Calculated properties

the reaction CH3C(C)CH* → CH3CC* + CH* on Si-terminated TaSi2(10-12) by RPBE//rev-vdW-DF2 (remark: not checked against measurements) => reaction energy at infinite separation of the adsorbed species 0.35 eV
(2×1) Si(100) with Br on every dimer atom, one each, etch step (*Si)2SiBr2 + HBr(g) → (*Si)SiBr3 + *SiH (HBr breaking the Si-Si back bond; once the site has reacted with 1 Br2), 1.18 nm² cell by RPBE//r2SCAN+rVV10 (remark: not checked against measurements; includes the strain of a crowded layer; one ligand starts as a bridge to another atom; other bonds change too) => energy change from the separated reactants to the product -2.79 eV
native oxide of tungsten, modeled as amorphous WO$_{3}$ with 4.1 OH per nm², reaction Ru(tmm)(CO)3 → Ru(tmm)(CO)2* + CO (Ru(tmm)(CO)3 = tricarbonyl(trimethylenemethane)ruthenium) at a full inhibitor layer of butylphosphonic acid (bound by BuPO3H2 + OH* → PC4H10O3* + H2O; 1.4 per nm²), 1.46 nm² cell by optB88-vdW//r2SCAN+rVV10 (remark: not checked against measurements; one patch of a glass that a learned potential made) => E(adsorbed products) − E(separated reactants) 0.34 eV, reaction energy between isolated reactants and isolated products 0.63 eV
reaction Al(N(CH3)2)* + H* → Al* + HN(CH3)2* on Al-terminated RuAl(100) by optB88-vdW//rev-vdW-DF2 (remark: this method puts whole depositions too far uphill) => reaction energy at infinite separation of the adsorbed species 0.63 eV
OH-terminated amorphous SiO$_{2}$ (4.1 OH nm⁻²), reaction [C4H12NSi]* + Ru(chd)(CO)3 → [C4H12NSi]Ru(chd)(CO)2* + CO (Ru(chd)(CO)3 = tricarbonyl(1,3-cyclohexadiene)ruthenium) at a full inhibitor layer of bis(dimethylamino)dimethylsilane (bound by SiMe2(NMe2)2 + H* → SiC4H12N* + C2H7N; 2.1 per nm²), 1.45 nm² cell by ωB97M-V//r2SCAN+rVV10 (remark: not checked against measurements; one patch of a glass that a learned potential made; the slab has a lower form) => E(adsorbed products) − E(separated reactants) 0.39 eV
elementary step cyclo[C(C(CH$_{2}$)(CH$_{3}$))CH(O)CHC(CH$_{2}$)CHCH]* -> cyclo[C(C(CH$_{2}$)$_{2}$)CH(O)CHC(CH$_{2}$)CHCH]* + H* on the Ru(0001) surface by r2SCAN+rVV10//rev-vdW-DF2 (remark: not checked against measurements) => reaction energy at infinite separation of the adsorbed species -0.71 eV
OH-terminated amorphous Al$_{2}$O$_{3}$ (7.2 OH nm⁻²), reaction O-H* + Hf(MeCp)2Me2 → O-Hf(MeCp)2Me* + CH4 (Hf(MeCp)2Me2 = dimethylbis(methylcyclopentadienyl)hafnium), 2.22 nm² cell by HSE06-D3(BJ)//r2SCAN+rVV10 (remark: not checked against measurements; one patch of a glass that a learned potential made; the slab has a lower form) => E(adsorbed products) − E(separated reactants) -2.96 eV, reaction energy between isolated reactants and isolated products -2.70 eV, product desorption energy 0.26 eV
ScBr* -> Sc* + Br* on Al$_{3}$Sc(111) terminated by both Al and Sc by rev-vdW-DF2 (remark: this method puts whole depositions too far uphill) => reaction energy at infinite separation of the adsorbed species 0.92 eV
clean (110) surface of tungsten, reaction MoO2Cl2 → MoO2Cl* + Cl*, 1.13 nm² cell by rev-vdW-DF2//r2SCAN+rVV10 (remark: not checked against measurements) => ΔE$_{rxn}$ (separated reactants → adsorbed products, surface annealed) -4.95 eV
amorphous HfO2 with 6.7 OH per nm², reaction Hf(NMe2)4 → Hf(NMe2)3* + NMe2* (Hf(NMe2)4 = tetrakis(dimethylamido)hafnium), 1.19 nm² cell by HSE06-D3(BJ)//r2SCAN+rVV10 (remark: not checked against measurements; one patch of a glass that a learned potential made) => E(adsorbed products) − E(separated reactants) -1.33 eV
dissociation of adsorbed SiClI into SiI* and Cl* on Si-terminated Mo$_{3}$Si(110) by RPBE//rev-vdW-DF2 (remark: not checked against measurements) => reaction energy at infinite separation of the adsorbed species 0.06 eV
Sc$_{2}$O$_{3}$ (amorphous), reaction Sc-O + H2O → Sc-OH + H-O of one molecule with one Sc-O bond, lowest found in a search over such bonds by rev-vdW-DF2 on r2SCAN+rVV10 geometries (remark: the same calculation in r2SCAN+rVV10 missed its lab check on reaction energies; a learned potential made the glass; the search is unsure in glasses with a metal; the attacked bond doesn't fully break) => E(product) − E(empty glass) − E(free molecule) -0.70 eV
dissociation of adsorbed Al(N(CH$_{3}$)$_{2}$)2F into adsorbed Al(N(CH$_{3}$)$_{2}$)F and N(CH$_{3}$)$_{2}$ on Al/Rh-terminated RhAl(110) by rev-vdW-DF2 (remark: this method puts whole depositions too far uphill) => reaction energy at infinite separation of the adsorbed species 0.20 eV
the reaction SiF4* → SiF3* + F* on Ru/Si-terminated CsCl-type RuSi(110) by rev-vdW-DF2 (remark: not checked against measurements) => reaction energy at infinite separation of the adsorbed species -0.30 eV
the reaction H2* → 2 H* on Mo(110) precovered with 10.7 O per nm², 1.12 nm² cell by optB88-vdW//rev-vdW-DF2 (remark: not checked against measurements; the layer rearranges into a lower form than its reference; the layer has a lower arrangement that the search missed) => reaction energy at infinite separation of the adsorbed species -0.66 eV
dissociation of adsorbed IrCl(CO) into adsorbed Ir(CO) and Cl on Ir(111) by rev-vdW-DF2 (remark: this method puts whole depositions too far uphill) => reaction energy at infinite separation of the adsorbed species 0.48 eV
hydrogenated amorphous silicon carbonitride (SiCN:H) with 39% H (modelled as Si36N22C28H54), reaction Si-C + H2S → Si-SH + H-C of one molecule with one Si-C bond, at one 1.92 Å bond picked for a low transition state, with the attacked Si bonded to 2 N and 2 C, and the leaving C to 1 H and 3 Si at angles of 93°, 102° and 146° to the bond by r2SCAN+rVV10 (remark: this method missed its lab check on reaction energies; the glass is a bond-switching model) => E(product) − E(empty glass) − E(free molecule) -0.59 eV
bare Cu(111), reaction Ru(tmm)(CO)3 → Ru(tmm)(CO)2* + CO* (Ru(tmm)(CO)3 = tricarbonyl(trimethylenemethane)ruthenium) at a full inhibitor layer of ethanethiol (bound by EtSH → C2H5S* + ½ H2; 6.1 per nm²), 1.48 nm² cell by r2SCAN+rVV10 (remark: not checked against measurements; a surface atom is drawn up, over an unknown barrier) => E(adsorbed products) − E(separated reactants) 1.41 eV
clean rhodium (111) surface, reaction RuCp2 → Ru(C5H5)* + C5H5* (dissociative adsorption), 0.99 nm² cell by r2SCAN+rVV10 (remark: not checked against measurements; r2SCAN+rVV10's magnetism here may be an artefact) => energy change on going from the separated reactants to the product -2.77 eV, E(product, best site found) − E(separated reactants) -3.12 eV
Si$_{46}$N$_{32}$C$_{26}$H$_{28}$ model of a-SiCN:H at 21 at% H, reaction Si-C + HF → Si-F + H-C of one molecule with one Si-C bond, at one 1.91 Å bond picked as typical, with the attacked Si bonded to 2 N and 2 C, and the leaving C to 1 H and 3 Si at angles of 97°, 112° and 127° to the bond by r2SCAN+rVV10 (remark: this method missed its lab check on reaction energies; the glass is a bond-switching model; this glass's gap and easiest reactions may be those of defects) => E(product) − E(empty glass) − E(free molecule) 0.43 eV
dissociation of adsorbed SiH$_{2}$Cl$_{2}$ into SiHCl$_{2}$* and H* on Si-terminated Mo$_{5}$Si$_{3}$(110) by rev-vdW-DF2 (remark: not checked against measurements) => reaction energy at infinite separation of the adsorbed species -0.76 eV
the reaction cyclo[CH(SiH3)CHCHCHCH]* → cyclo[CH(SiH2)CHCHCHCH]* + H* on Co/Si-terminated CoSi(100) by RPBE//rev-vdW-DF2 (remark: not checked against measurements) => reaction energy at infinite separation of the adsorbed species -0.44 eV
amorphous TiO2 with 4.1 OH per nm², reaction O-H* + Ru(EtCp)2 → O-Ru(EtCp)* + EtCpH (Ru(EtCp)2 = bis(ethylcyclopentadienyl)ruthenium) at a full inhibitor layer of 3-hexyne (bound by hexyne + H* → C6H11*; 2.7 per nm²), 1.46 nm² cell by rev-vdW-DF2//r2SCAN+rVV10 (remark: not checked against measurements; one patch of a glass that a learned potential made) => E(adsorbed products) − E(separated reactants) 2.36 eV
surface reaction MoO(NH$_{2}$)(OH)(ads) → MoO(H$_{2}$O)(NH)(ads) on Mo/N-terminated β-Mo$_{2}$N(001) by optB88-vdW//rev-vdW-DF2 (remark: this method puts whole depositions too far uphill) => reaction energy at infinite separation of the adsorbed species 0.78 eV